DFT results

amorphous phase of Si3N4, reaction Si-N + NH3 → Si-NH2 + H-N of one molecule with one Si-N bond, single representative site, initially r(Si–N) = 1.84 Å, 4 N on the attacked Si, 3 Si on the leaving N, angles to the bond 102°/118°, transition state; r2SCAN+rVV10 (remark: a learned potential made the glass; other bonds change too; the highest of 2 saddles; a higher saddle may lie on the way); imaginary-mode wavenumber with the rest of the host held rigid 787 1/cm; Si(attacked)–N(leaving) distance 3.19 Å; Si–N distance (attacked atom to the molecule's N) 1.72 Å; distance between the N of the molecule and the transferred H 1.42 Å; separation between the departing nitrogen and the hydrogen being transferred 1.15 Å
2H-AlN, Be replacing Al (Be_Al), chemical potentials referenced to the elemental phases; r2SCAN with HSE06 band edges (remark: not checked against measurements); formation energy (E_F = E_g/2) 1.79 eV; favoured charge state with the Fermi energy at the middle of the band gap -1 e
polar orthorhombic (Pca21) Hf0.5Zr0.5O2 with Lu on 6.25% of the cation sites and compensating vacancies on 1.56% of the O sites, (111) thin film under 0% biaxial strain, one quasirandom Hf15Zr15Lu2O63 supercell; r2SCAN+rVV10; effective coordination number of Lu 6.3; average bond length of Lu 2.217 Å; effective coordination number of Hf 6.7; average bond length of Hf 2.131 Å; effective coordination number of Zr 6.6; average bond length of Zr 2.142 Å
bare Ru(0001) surface, reaction C4H10O3P* + H2O → BuPO3H2 + OH* at a full inhibitor layer of butylphosphonic acid (bound by BuPO3H2 → PC4H10O3* + ½ H2; 5.7 per nm²), surface cell area 1.57 nm², p = 10 Pa; transition-state theory on r2SCAN+rVV10 (remark: this method missed its lab check on layers' densities and losses; a higher saddle may lie on the way; a lower path may exist; includes a rearrangement of the surface); activation energy of the reaction from the adsorbed state, from the local Arrhenius slope at 250 °C 1.68 eV; log10 A (s⁻¹), reaction from the adsorbed state, 250 °C 13.3; log10 of the rate constant from the adsorbed state in s⁻¹ at 250 °C -2.9
gas-phase reaction P(NMe2)3 → P(NMe2)2 + NMe2; r2SCAN-D4//PBE0-D3(BJ) (remark: not checked against measurements); BDE at 298 K 256.3 kJ mol⁻¹
*WHCl4 + *H → *WCl4 + *H2 on W(110); rev-vdW-DF2 (remark: this method missed its lab check; only an estimate, as no saddle converged); transition-state energy relative to the separately adsorbed reactants 1.35 eV
isolated Sb⁰–Bi⁰ atom pair, zero of energy at infinitely separated atoms, lowest electronic state obtained; scalar-relativistic Hartree-Fock (remark: not checked against measurements; lacks spin-orbit coupling, which matters here); interaction energy at a separation of 1.2 Å 161.0 eV; interaction energy at a separation of 1.3 Å 106.3 eV; interaction energy at a separation of 1.4 Å 71.11 eV; interaction energy at a separation of 1.5 Å 47.95 eV; interaction energy at a separation of 1.6 Å 32.39 eV; interaction energy at a separation of 1.8 Å 14.42 eV
Cu2O(100) with 5.6 bridging OH per 100 Å² (model for the native oxide on copper), reaction Ti(NMe2)4 → Ti(NMe2)3* + NMe2* (with further changes of bonds; Ti(NMe2)4 = tetrakis(dimethylamido)titanium), surface cell area 1.43 nm², p = 10 Pa; transition-state theory on rev-vdW-DF2//r2SCAN+rVV10 (remark: this method missed its lab check on sticking probabilities; other bonds change too; the product can fall back, so it assumes a further step that takes 1 s; with estimated vibrations); log10 of the net rate per site in s⁻¹ at 150 °C, ignoring competing reactions -3.6; log10 of the net rate per site in s⁻¹ at 250 °C, ignoring competing reactions -3.7; log10 of the net rate per site in s⁻¹ at 350 °C, ignoring competing reactions -4.0; log10 of the net rate per site in s⁻¹ at 450 °C, ignoring competing reactions -5.4
gas-phase dissociative ionization e⁻ + Ti(OMe) → Ti⁺ + OCH3 + 2 e⁻; ωB97M-V//ωB97X-D3(BJ) (remark: not checked against measurements; unsure, as CCSD(T) disagrees; a ground state's spin is unsure); thermochemical onset at 0 K 10.40 eV
amorphous InGaZnO4 of low density (5.53 g/cm³), Ga atom (neighbours O at 1.80, 1.82 and 1.95 Å; H at 1.59 Å; nearest metal Zn at 3.00 Å; 1.59 Å from the defect) at an O vacancy holding one H (charge -1; as H on metal; the missing O was bonded to 1 Ga and 2 Zn; nearest metals Ga at 1.8 Å, Zn at 2.1 Å, Zn at 2.6 Å, In at 2.9 Å and Ga at 3.1 Å); r²SCAN (remark: such values missed their lab check; a learned potential made the glass; the structure isn't a minimum in HSE06; it may ionize in a larger cell; metals trap two of the electrons, and in HSE06 such forms are almost never as stable as charge +1; includes a lasting rearrangement of the glass); ⁷¹Ga QCC (C_Q) 17.6 MHz; η_Q 0.28
a Si dangling bond (backed by three O) near the interface of SiO2 on Si0.75Ge0.25(001) strained to Si, 3.6 Å into the amorphous SiO2 from interface 2, total charge 0, reaction: Si• + H2 → Si-H + H; r²SCAN (remark: one path at one site in one model; the same calculation in HSE06 missed its lab check); E_IS relative to neutral DB + H2(g) -0.02 eV; transition-state energy, E_TS, with the bare neutral dangling bond and H2 in the gas phase as the energy zero 0.44 eV; E(separated products) − E(separated reactants) 0.44 eV
pristine Mo(110), N atom (in C8H24N4Ta; bonded to 2 C and Ta, and to Mo of the surface; one of 3 alike) of the adsorbed product of the step Ta(NMe2)5 → Ta(NMe2)4* + NMe2*, θ = 0.89 nm⁻²; RPBE ΔSCF on r2SCAN+rVV10 geometries (remark: its lab check passed, but had no case like this; the product may have lower forms); binding energy E_b of the nitrogen 1s level with respect to the Fermi energy after calibration to one experimental line 399.19 eV